Crystal, Symmetry, Theory, Result
monoclinic AlLiGeSiN₄, Pc, r²SCAN, density 3.87 g cm⁻³; energy above the lowest-energy combination of other phases 11 meV per atom; cohesive energy per atom 5.17 eV per atom
monoclinic Ta₂K₄Se₉, Pc, SCAN, density 4.00 g cm⁻³